First-principles data

trigonal cuprous hexafluoroantimonate (space group P-31c), Mg_Cu, 1/6 substitution | HSE06 hybrid DFT | density of states within about 0.4 eV of the Fermi energy 0.062 states/eV per atom
cubic Sr3MgO (space group Pm-3m) | HSE06 hybrid DFT | density of states within about 0.4 eV of the Fermi energy 0.512 states/eV per atom